hexagonal SiC (4H, P6₃mc) containing 7.6×10²⁰ S atoms/cm³ in place of 1.56% of the Si atoms, q = 0 dopants repeated periodically, hexagonal site bonded to 4 C, r2SCAN lattice constants of the undoped host, Cₛ site symmetry, spin-orbit omitted by TASK on r²SCAN geometries (remark: not checked against measurements; another form is close in energy, and other methods may prefer it) -> mean energy of the S s level in the conduction band (above the valence band edge) 2.95 eV, bottom of the S s level in the conduction band (above the valence band edge) 2.76 eV, top of the S s level in the conduction band (above the valence band edge) 3.10 eV, filling of the S s level in the conduction band 0.0 %, share on S of the S s level in the conduction band 29 %